When orthorhombic FeGe3O8 (space group Cmmm, #65) is calculated with r2SCAN+U, the theoretical lowest direct bandgap is 1.02 eV.